| Formula | Case | Method | Remark | Mean change on doping in the bond vectors of cation layer 1, counted from the polarization's positive face [Å] | Mean change on doping in the bond vectors of cation layer 2, counted from the polarization's positive face [Å] | Mean change on doping in the bond vectors of cation layer 3, counted from the polarization's positive face [Å] | Mean change on doping in the bond vectors of cation layer 4, counted from the polarization's positive face [Å] | Mean change on doping in the bond vectors of cation layer 5, counted from the polarization's positive face [Å] | Mean change on doping in the bond vectors of cation layer 6, counted from the polarization's positive face [Å] |
|---|---|---|---|---|---|---|---|---|---|
| unsupported 6-cation-layer (111) slab cleaved from ferroelectric o-ZrO₂ (Pca21) | polar axis c, with 1 × (OH⁻ added on the positive face and H⁺ added on the negative face), doped with 1 Ge for Zr per 46 Å² cell, dopants in the outermost cation layer at the polarization's positive face | r2SCAN+rVV10 | not checked against measurements | 0.38 | 0.13 | 0.05 | 0.01 | 0.00 | 0.00 |